Simulation summary

Task: estimate the r2SCAN+rVV10 result for m-phase ZrO2 (P21/c) containing strontium at 3.12% and molybdenum at 3.12% of all cations (stress-free, Zr30SrMoO64 SQS supercell, one configuration).
Answer: mean net Bader charge of O -1.32 e

Task: estimate the r2SCAN+rVV10 result for polar orthorhombic (Pca21) Hf0.5Zr0.5O2 ((011) thin film under -1% biaxial strain, one quasirandom Hf16Zr16O64 supercell).
Answer: mean net Bader charge of O -1.35 e